Computed values

La4O4S3 in Amm2, (100) surface
functional: r2SCAN+rVV10
surface energy: 1.02 J/m²

(150)-oriented YFeSi2 surface in Cmcm
functional: r²SCAN
surface energy: 1.24 J/m²

(012)-oriented ZnAlAsSe surface in Pmm2
functional: r²SCAN
remark: may be polar
surface energy: 0.77 J/m²

(130)-oriented Mn5Co3 surface in Cmmm
functional: r²SCAN
surface energy: 2.34 J/m²